Calculated properties

DFT-HSE06 run on Na6O(SO3)(SO4) (R3m) finished: calculated band gap = 5.0 eV